- ordered In₀.₅Al₁.₅O₃ in Cm, lattice parameters set to InGa₃O₆ values: LDA computed E_gap 2.85 eV